With r²SCAN, we obtain for a Ga atom (bonded to 4 O; 3.85 Å from the defect) at an O vacancy holding two H (charge +2; as one H on metal and a hydroxyl; the missing O was bonded to 2 Ga and 1 Zn; nearest metals Ga at 1.7 Å, Ga at 1.9 Å, In at 4.0 Å, Ga at 4.0 Å and Zn at 4.2 Å) in low-density a-InGaZnO₄ (ρ = 5.24 g/cm³) (remark: such values missed their lab check; a learned potential made the glass) a C_Q (e²qQ/h) of ⁷¹Ga of -7.8 MHz and an electric field gradient asymmetry parameter of 0.33.